Simulation summary

compound, symmetry, method, rms group velocity of electrons at the Fermi energy [10⁵ m/s]
NbRh2B2, #144, r²SCAN, 1.66
Ba4AlSi3, Amm2, r²SCAN, 2.46
Ca3P, #62, r²SCAN, 2.18
LuSc3Sn3, #161, r²SCAN, 1.85
Rh2Sn, #62, r²SCAN, 3.12
D024 TiPt3, -, r²SCAN, 2.74
Pt4Si, #129, r²SCAN, 6.00
Ta4NiGe, #97, r²SCAN, 2.33